DFT results

| crystal | space group | system | theory | result |
|---|---|---|---|---|
| tetragonal Li$_2$CaGeO$_4$ | I-42m | - | r²SCAN | shear modulus 51 GPa; Young's modulus (Y) 130 GPa |
| orthorhombic KSr$_4$P$_2$I$_3$ | Immm | - | HSE06 | computed band gap 2.37 eV |
| rhombohedral Ta$_{14}$Te$_7$Se$_{19}$ | R3 | - | r²SCAN | net magnetic moment μ 0.00 Bohr magnetons per atom |
| rhombohedral Ba$_8$AuTa$_{15}$O$_{24}$(PO$_4$)$_{16}$ | R3 | - | r²SCAN | E$_{form}$ -2.86 eV per atom |
| monoclinic Bi$_{23}$MoAs$_8$Te$_{24}$ | Cm | - | r2SCAN+rVV10 | computed band gap 0.25 eV |
| cubic Ga$_3$Al$_5$N$_8$ | I-43m | ion: Cu, by: interstitial, directions: 1 | a search for hops corrected in HSE06 (with a learned potential, which alone relaxed some or all structures) | HSE06-calculated migration energy E$_m$ of Cu_i along the easiest route 1.86 eV |
| hexagonal Lu$_2$TaAlC$_2$ | P6$_3$/mmc | - | r²SCAN | net magnetic moment μ 0.00 Bohr magnetons per atom |
| orthorhombic CsLi$_2$ScO$_3$ | Ama2 | - | r²SCAN | volume 15.0 Å³/atom |
| hexagonal Cs$_4$PtSn$_9$ | P6$_3$mc | - | r2SCAN+rVV10 | theoretical density 4.39 g/cm^3; formation energy with respect to competing phases 107 meV per atom; cohesive energy 3.16 eV per atom |
| monoclinic Bi$_7$RuO$_8$(NO$_3$)$_8$ | P2 | - | r2SCAN+rVV10 | net magnetic moment μ 0.00 Bohr magnetons per atom |
| tetragonal CsLi$_2$Ba$_2$Pt$_2$ | I4/mmm | - | r2SCAN+rVV10 | theoretical density 6.00 g/cm^3; formation energy with respect to competing phases 77 meV per atom; cohesive energy 3.39 eV per atom; total density of states (TDOS) at E$_F$ 0.58 per eV per atom |
| rhombohedral Cs$_2$NaLi$_3$Bi$_2$ | R3m | - | r2SCAN+rVV10 | shear modulus 8 GPa; Young's modulus (Y) 18 GPa |